Calculated properties

DFT-r2SCAN gives AgCu₂InS₄ [I4̄2m, #121] an elastic constant (C11) of 82.4 GPa, an elastic constant (C12) of 71.4 GPa, an elastic constant (C13) of 69.5 GPa, an elastic constant (C33) of 89.0 GPa, an elastic constant (C44) of 22.2 GPa and an elastic constant (C66) of 30.0 GPa. DFT-r2SCAN predicts that MgNb2Pd9 [P4/mmm] has a bulk modulus of 184 GPa. r2SCAN+rVV10 predicts that AuSb [Cmcm, #63] has an interband ε2 (0.5 eV) of 60, an interband ε2 (0.75 eV) of 43, an interband ε2 (1 eV) of 37, an interband ε2 (1.25 eV) of 29, an interband ε2 (1.5 eV) of 23 and an interband ε2 (2 eV) of 16. r2SCAN+U+rVV10 gives Cl₁₂Tl₅V₂ [P1̄, #2] a nearest neighbours (V–Cl) of 2.30 Å and a nearest neighbours (Tl–Cl) of 2.92 Å.